Simulation summary

Task: estimate the r2SCAN+rVV10 result for the etch step (*Si)(*SiH)SiCl2 → the surface without it + SiCl2(g) (SiCl2 leaving; once the site has reacted with 1 HCl) on H-terminated Si(110) (one H per surface Si atom) (cell area 1.25 nm²) (remark: this method missed its lab check on barriers).
Answer: forward barrier height ΔE‡ 1.63 eV and activation energy of the reverse reaction starting from the adsorbed products 0.61 eV

Task: estimate the rev-vdW-DF2//r2SCAN+rVV10 result for the reaction O-VOCl2* + H2O → O-VOCl(OH)* + HCl (co-reactant's ligand exchange; following O-H* + VOCl3 → O-VOCl2* + HCl; the grafted V is bonded to one O of the surface) on α-cristobalite SiO2(101) with 4.9 single silanols per nm² (1.63 nm² cell) (remark: r2SCAN+rVV10 missed its lab check on barriers).
Answer: activation barrier relative to the adsorbed state 0.74 eV, transition state energy with respect to the isolated reactants 0.07 eV, reverse reaction barrier relative to the adsorbed product state 0.33 eV and overall barrier height, largest energy difference between any state and a later, higher one, counting desorption 0.86 eV

Q: What does rev-vdW-DF2//r2SCAN+rVV10 give for the etch step (*Ge)(*Si)SiCl2 → the surface without it + SiCl2(g) (SiCl2 leaving; once the site has reacted with 1 Cl2) on Si0.5Ge0.5(100)(2×1) with one Cl per dimer atom (1.22 nm² supercell) (remark: r2SCAN+rVV10 missed its lab check on barriers; a lower path may exist; includes the strain of a crowded layer; no saddle was found; one random arrangement of the alloy)?
A: The E_act is 1.46 eV and the maximum energy climb along the path through desorption, from any state to a later one is 1.46 eV.